Q: What does PBEsol give for cubic Rb2CdZnF6 [Fm-3m, no. 225]?
A: The volume per atom is 15.3 Å3/atom.

Q: What does r2SCAN give for CaZn3Se3Te [R3m]?
A: The volume per atom is 27.1 Å3/atom.